First-principles data

crystal; symmetry; method; result
MgO2; Pa-3; harmonic phonons in HSE06 (as a correction to r2SCAN's); "HSE06 frequency of the softest zone-centre optic mode (negative when imaginary) 229 1/cm; HSE06 highest zone-center phonon frequency without the non-analytical correction 982 1/cm; lowest HSE06 vibrational wavenumber among modes doubling the primitive unit cell (imaginary modes listed as negative) 164 1/cm; largest imaginary phonon frequency (HSE06, given as negative, 0 if none) 0 1/cm; maximum phonon frequency (HSE06) 982 1/cm; ⟨ω_ph⟩ (HSE06) 431 1/cm"
Bi₂Pd₃; P6̄m2; DFT-LDA; "modulus of rigidity 12 GPa; Young's modulus 36 GPa"
PdCa₉; P3̄m1; r²SCAN; "modulus of rigidity 9 GPa; Young's modulus 24 GPa"
Sn₄S₅; I4/m; r²SCAN; K_0 50 GPa
CuLiGe₂Te₃; Cm; HSEsol; average volume per atom 23.6 A^3/atom
SrC2O2N2; R3c; r2SCANh; net spin moment 0.00 μB per atom
PdTa₂Se₆; C2/m; r2SCAN+rVV10; average volume per atom 22.3 A^3/atom
(112)-oriented AgCl₂ surface; I4₁/amd; r2SCAN+rVV10; work function 6.96 eV